V2AlC (R3m); r2SCAN; position of the reflectivity dip: 440 nm; R at the reflectance dip: 42 %
Al₂CaZn₅ (Immm); r2SCAN; position of the reflectivity dip: 630 nm; R at the reflectance dip: 57 %
Ag₃MnSe₄Tl (P4̄3m); r²SCAN+rVV10; position of the reflectivity dip: 540 nm; R at the reflectance dip: 14 %
FeGaMg (P4/nmm); r2SCAN; position of the reflectivity dip: 470 nm; R at the reflectance dip: 47 %
AsDySe (Pnma); r2SCAN; position of the reflectivity dip: 420 nm; R at the reflectance dip: 31 %
BIr₂Mg₂ (Immm); r2SCAN; position of the reflectivity dip: 440 nm; R at the reflectance dip: 30 %
Ag₂Mg₃Y (P6₃/mmc); r2SCAN; position of the reflectivity dip: 530 nm; R at the reflectance dip: 52 %
AgRh₂Sc₃ (P4/mmm); r2SCAN; position of the reflectivity dip: 440 nm; R at the reflectance dip: 30 %
GeRhZr (P6̄2m); r2SCAN; position of the reflectivity dip: 610 nm; R at the reflectance dip: 46 %
MgNbRu₂ (P4/mmm); r2SCAN; position of the reflectivity dip: 410 nm; R at the reflectance dip: 50 %
Cu₄La₅Mg (P4/mmm); r2SCAN; position of the reflectivity dip: 560 nm; R at the reflectance dip: 51 %
AgZn₃ (Pmm2); r2SCAN; position of the reflectivity dip: 690 nm; R at the reflectance dip: 61 %
Y2AuAl6Si4 (R-3m); r2SCAN; position of the reflectivity dip: 480 nm; R at the reflectance dip: 47 %
Nb2PTe2 (R-3m); r²SCAN+rVV10; position of the reflectivity dip: 700 nm; R at the reflectance dip: 40 %
CaGaSi (P6₃/mmc); r2SCAN; position of the reflectivity dip: 690 nm; R at the reflectance dip: 34 %
Mg₃Pd₂Zn (P4/mmm); r2SCAN; position of the reflectivity dip: 580 nm; R at the reflectance dip: 69 %
CuPd₄Sb₂ (P4/mmm); r2SCAN; position of the reflectivity dip: 450 nm; R at the reflectance dip: 29 %
AgMgPdZn (F4̄3m); r2SCAN; position of the reflectivity dip: 400 nm; R at the reflectance dip: 28 %
La3RhPd2In2Sn (Amm2); r2SCAN; position of the reflectivity dip: 420 nm; R at the reflectance dip: 43 %
CoGa₂V (P4/mmm); r2SCAN; position of the reflectivity dip: 420 nm; R at the reflectance dip: 40 %
BaIn7 (P4/mmm); r2SCAN; position of the reflectivity dip: 650 nm; R at the reflectance dip: 62 %
AlPdY₂ (Fm3̄m); r2SCAN; position of the reflectivity dip: 420 nm; R at the reflectance dip: 31 %
GaPt₂Zn₂ (P3̄m1); r2SCAN; position of the reflectivity dip: 570 nm; R at the reflectance dip: 43 %
LaRu (P6₃/mmc); r2SCAN; position of the reflectivity dip: 420 nm; R at the reflectance dip: 52 %
CuHoSb₂ (P4/nmm); r2SCAN; position of the reflectivity dip: 470 nm; R at the reflectance dip: 47 %
BiCeN₂Np (I4mm); r2SCAN; position of the reflectivity dip: 480 nm; R at the reflectance dip: 32 %
Mg2RhGa6 (P-3m1); r2SCAN; position of the reflectivity dip: 480 nm; R at the reflectance dip: 61 %
Sc5Mo2C7 (Cmmm); r2SCAN; position of the reflectivity dip: 700 nm; R at the reflectance dip: 39 %
LaBi (Fm-3m); r²SCAN+rVV10; position of the reflectivity dip: 650 nm; R at the reflectance dip: 37 %
Ca₂Ni₅Zn₅ (Pmmm); r2SCAN; position of the reflectivity dip: 450 nm; R at the reflectance dip: 46 %
Ba₅InZn₅ (P6̄m2); r2SCAN; position of the reflectivity dip: 480 nm; R at the reflectance dip: 38 %
NdAu2Al2 (P4/nmm); r2SCAN; position of the reflectivity dip: 400 nm; R at the reflectance dip: 40 %